Calculations on a surface Cu atom (bonded to 9 Cu, and to Si of the adsorbate; level with the adsorbate-free surface's top heavy atom; one of 2 alike) beside reacted Si2Cl6 (split into Cl5Si2 (on Cu) and Cl (on Cu)) on clean Cu(111) surface (θ = 1.14 nm⁻²) with r²SCAN+rVV10 (remark: other products may be lower) yield a shortest Cu–Cu bond length of 2.48 Å, a largest bonded Cu–Cu distance of 2.55 Å and a Cu–Si bond length to the adsorbate of 2.43 Å.
With HSE06 on r²SCAN geometries, we obtain for an O atom (bonded to 2 Ga and 1 Zn; 2.58 Å from the defect) at interstitial H (charge +1; as a hydroxyl; nearest metals Zn at 2.5 Å, Zn at 2.5 Å, Zn at 2.5 Å, Ga at 3.2 Å and Ga at 3.2 Å) in amorphous indium gallium zinc oxide with an atomic ratio of In:Ga:Zn = 1:2:1 (remark: such values missed their lab check; a learned potential made the glass) a NQCC C_Q for ¹⁷O of 5.16 MHz.
Calculations on Ag on Hf's site in monoclinic HfO2 (space group P21/c) (net spin 1 μB at charge -2 and 0 μB at charge -3) with DD-r²SCAN (remark: such values missed their lab check) yield a Franck–Condon energy EFC in final charge state -2, from the ground-state geometry of initial charge state -3 of 1.14 eV, a SHR in charge state -2, from the geometry of charge state -3 of 45, an effective phonon energy ħΩ in charge state -2, along the -2/-3 configuration coordinate of 20 meV, a Franck–Condon energy EFC in final charge state -3, from the ground-state geometry of initial charge state -2 of 1.30 eV, a SHR in charge state -3, from the geometry of charge state -2 of 53 and an effective phonon energy ħΩ in charge state -3, along the -2/-3 configuration coordinate of 20 meV.
With harmonic transition-state theory on rev-vdW-DF2, we obtain for the reaction Ru(cymene)* + O* → Ru* + cyclo[C(CH(CH3)2)CHCHC(CH3)(O)CHCH]* on Ru(10-15) (cymene: p-cymene) (remark: this method missed its lab check on barriers; only an estimate, as no saddle converged) a log10(kf/s⁻¹) at 200 °C, per site at unit coverages of -19.2, a log10(kf/s⁻¹) at 300 °C, per site at unit coverages of -13.7, a log10(kf/s⁻¹) at 400 °C, per site at unit coverages of -9.8 and a log10 kb (s⁻¹ per site, unit coverages) at 300 °C of 0.2.
With TASK, we obtain for an a-HfO2 overlayer on an a-Al2O3 underlayer (interface number 2) (remark: one small model of the interface; the same calculation in HSE06 missed its lab check) a hole barrier from the VBM of amorphous HfO2 to the VBM of amorphous Al2O3 (valence band offset) of -0.32 eV and an E_CBM(a-Al2O3) − E_CBM(a-HfO2) of 1.12 eV.
With HSE06-D3(BJ)//r²SCAN+rVV10, we obtain for the etch step H(g) → H (on its neighbour Si), with the surface's Ge-Si parted (the first reaction of H• near the Ge-Si back bond of (*Si)2GeF2; once the site has reacted with 1 F2) on Si0.5Ge0.5(100)-(2×1), with one F on each dimer atom (at a site where one Si atom starts bonded to Si at 2.35, Ge at 2.39, Ge at 2.39, Ge at 2.40 Å, 1.22 nm² cell) (remark: not checked against measurements; one random arrangement of the alloy) a reaction energy ΔEr from the isolated reactants to the product of -0.90 eV.
With PBEsol with a finer k-mesh on r²SCAN+rVV10 geometries, we obtain for a shorted metal-ferroelectric-metal structure of Pca2_1 Hf0.5Zr0.5O2(001) with O-terminated RuO2(100) as top and bottom electrodes (8 cation planes thick, ordered alloy, rutile RuO2 strained to fit the film, abrupt single-domain model, polarization counted from cubic fluorite, polarized from bottom to top, with one O vacancy in the outermost layer at the top interface, one per 79 Å², neutral cell) (remark: not checked against measurements; an energy is sensitive to spin; the film became distorted at an interface) an energy of vacancy formation (uncorrected, O2 reservoir at 0 K) of 2.84 eV.
With transition-state theory on HSE06-D3(BJ)//r²SCAN+rVV10, we obtain for the etch step (*C)3SiH + HF(g) + H2O(g) → (*C)3SiF + H2(g) + H2O(g) (HF replacing H, with H2O as the proton's relay) on 4H-SiC(0001) surface with each topmost Si atom terminated by one H atom (computational cell spanning 0.98 nm² in the surface plane) (remark: r2SCAN+rVV10 missed its lab check on barriers; on the hexagonally stacked one of this polytype's two terraces) a log10 of the elementary-step rate constant in s⁻¹ from the adsorbed state at T = 25 °C of -14.6, a log10 of the elementary-step rate constant in s⁻¹ from the adsorbed state at T = 250 °C of -4.1 and a log10 of the elementary-step rate constant in s⁻¹ from the adsorbed state at T = 600 °C of 1.4.